Simulation summary

| formula | symmetry | system | method | remark | result | experimental value |
|---|---|---|---|---|---|---|
| Ga1 Mg2 O6 Sb1 | R3 | - | an optimally tuned hybrid (PBE-based, with a spin-orbit correction) | - | calculated direct–fundamental bandgap difference (optimally tuned hybrid functional) 0.18 eV | - |
| Al1 C2 Mo2 Ti1 | P6<sub>3</sub>/mmc | - | r2SCAN | - | shear modulus 139 GPa; elastic modulus (E) 348 GPa | - |
| O7 Rb2 W2 | P2<sub>1</sub>/c | bands: hse06, direction: fastest, kelvin: 300, field: 300, length: 50, deformation: 0.5 | ensemble Monte Carlo (on r²SCAN's valleys corrected by HSE06, with an input set by hand) | with an input chosen by hand, with imaginary phonons left out, still rising where the simulation ends | electron v<sub>d</sub>,max 1.15 10⁷ cm/s | - |
| Hf1 Li2 O6 W1 | R3 | - | HSE06 | - | κ<sub>ph</sub>(300 K) along a from HSE06 Boltzmann transport calculations 3.92 W m⁻¹ K⁻¹; lattice thermal conductivity along the b axis at 300 K from the Boltzmann transport equation with HSE06 3.92 W m⁻¹ K⁻¹; κ<sub>L</sub> along c at 300 K (HSE06, phonon BTE) 4.97 W m⁻¹ K⁻¹; phonon mean free path at 50% cumulative lattice thermal conductivity at 300 K (BTE, HSE06) 15.1 nm; average isotopically pure lattice thermal conductivity at 300 K (BTE, HSE06) 4.29 W m⁻¹ K⁻¹; Γ<sub>4ph</sub>/Γ<sub>total</sub> of heat-carrying modes (300 K, BTE, HSE06) 8.1 % | - |
| Sr2B2O5 | P21/c | gap: HSE06, wavelength: 589, thickness: 500 | an independent-particle absorption spectrum (r²SCAN, shifted to HSE06's gap) | - | calculated optical absorption edge minus bandgap 0.72 eV; n(589 nm) 1.65; optical birefringence at 589 nm 0.072 | - |
| Cd1 Cs1 Lu1 Te3 | Cmcm | - | r2SCAN | - | K<sub>0</sub> 20 GPa | - |
| Bi2 Mg1 O4 | C2/m | - | HSE06 | - | calculated band gap E<sub>g</sub> 3.23 eV | - |
| Ta6Co16Si7 | Fm-3m | - | r2SCAN | - | volume per atom 11.9 Å3/atom | - |
| Co1 Si1 Zr1 | Pnma | - | r2SCAN | the magnetic order is undecided | site magnetic moment (max.) 0.84 μ_B; μ_0M_s 0.21 T; spin polarization ratio at the Fermi energy (absolute value) 15 %; lowest energy among non-FM spin configurations, referenced to FM 1 meV per magnetic atom | - |
| C1 O1 Y2 | R-3m | - | HSE06 | - | calculated band gap E<sub>g</sub> 0.37 eV | - |
| In2 Se6 Zn3 | R3 | - | r2SCAN | - | net magnetic moment μ 0.00 Bohr magnetons per atom | - |
| Au1 Se3 Th4 | I4/mmm | - | r²SCAN+rVV10 | - | shear modulus 42 GPa; elastic modulus (E) 111 GPa | - |
| ordered Ta<sub>1.5</sub>Nb<sub>1.5</sub>Sn(11-20) surface | R32 | - | r2SCAN | - | surface energy σ 2.15 J m⁻² | - |
| TlNbCl6 | C2/c | - | HSE06, with r²SCAN's spin-orbit correction | - | calculated band gap energy E<sub>g</sub> of the photodiode material 3.14 eV | - |
| ScHfPd6 | P4/mmm | - | r2SCAN | - | net magnetic moment μ 0.00 Bohr magnetons per atom | - |
| α-ScO(OH) | Pnma | - | r2SCAN | - | E<sub>f</sub> -2.82 eV/atom | ScO(OH) (orthorhombic): formation enthalpy -1093.3 kJ/mol (298 K) |
| Ba1 O4 Te1 | Pbcn | - | G0W0 with spin-orbit coupling | - | calculated band gap E<sub>g</sub> 5.22 eV | - |
| Er3CSe2 | P-3m1 | - | r2SCAN | - | shear modulus 67 GPa; elastic modulus (E) 164 GPa | - |
| gamma-MoC | P-6m2 | - | phonons alone in r²SCAN, at 300 K | - | electron λ<sub>mfp</sub> (300 K, r2SCAN, any SOC correction applied) 22.5 nm; phonon-limited electrical resistivity at 300 K 8.43 μΩ cm | MoC (hexagonal): resistivity 50 μΩ cm |
| Al4 Ca1 Mg8 | I4/mmm | - | r2SCAN | - | volume per atom 21.5 Å3/atom | - |
| V5Cr | Cmmm | - | r2SCAN | - | ρ<sub>calc</sub> 6.52 g cm⁻³; formation energy with respect to competing phases 15 meV per atom; cohesive energy 4.43 eV/atom; density of states at the Fermi level 1.26 per eV per atom | - |
| Al1 O4 Si1 Tl1 | P2<sub>1</sub>/c | - | a fit to the RPA's screening (on r²SCAN's bands) | - | inverse screening length 1.29 Å⁻¹ | - |
| Co2 Fe1 Mn1 | P4/mmm | - | OFR2 | - | site magnetic moment (max.) 2.94 μ_B; μ_0M_s 2.32 T; spin polarization ratio at the Fermi energy (absolute value) 70 %; lowest energy among non-FM spin configurations, referenced to FM 159 meV per magnetic atom | - |
| Nb3 Si2 | P4/mbm | - | r²SCAN+rVV10 | - | shear modulus 124 GPa; elastic modulus (E) 310 GPa | - |
| cubic SrZrO<sub>3</sub> | - | - | HSE06 | - | calculated smallest direct gap 5.27 eV | - |
| Cr1 Cs1 N2(111) surface | Fd-3m | - | r2SCAN | - | workfunction 1.86 eV | - |
| N3 Sc1 Ti2 | P-3m1 | - | r2SCAN | - | volume per atom 10.1 Å3/atom | - |
| Li2 Ni1 O3 | C2/m | - | r2SCAN | - | ρ<sub>calc</sub> 4.24 g cm⁻³; formation energy with respect to competing phases -71 meV per atom; cohesive energy 4.39 eV/atom | - |
| Mg1 Sc2 Si2(100) surface | P4/mbm | - | r2SCAN | - | surface energy σ 1.51 J m⁻² | - |
| Ba1 In3 Pd2 | Cmcm | - | r2SCAN | - | ratio of the two largest principal plasma energies (smaller/larger) 0.98; solar absorptance of a flat surface 41 %; luminous transmittance in daylight (10 nm film) 31 %; LSPR quality factor −ε′/ε″ (λ = 633 nm) 0.24; spectral reflectance at 633 nm 56 %; ΔR between polarizations at 633 nm 15 points | - |
| C1 Cd1 N2 | R-3m | - | r2SCAN | - | E<sub>f</sub> -0.02 eV/atom | - |
| MnVO4 | Pnma | temperature: 300 | r²SCAN+U | without scattering by spins | maximum directional κ<sub>L</sub> at 300 K from the r2SCAN+U phonon Boltzmann transport equation 5.08 W m⁻¹ K⁻¹; orientation-averaged κ<sub>ph</sub> at 300 K with all elements monoisotopic (Boltzmann transport, r2SCAN with a Hubbard U correction) 4.87 W m⁻¹ K⁻¹; r2SCAN+U phonon thermal conductivity in the a direction at 300 K from Boltzmann transport theory 5.05 W m⁻¹ K⁻¹; b-axis κ<sub>L</sub> at 300 K from the phonon BTE with r2SCAN+U 4.44 W m⁻¹ K⁻¹; κ<sub>ph</sub> ∥ c (300 K, BTE, r2SCAN with Hubbard U) 5.08 W m⁻¹ K⁻¹ | - |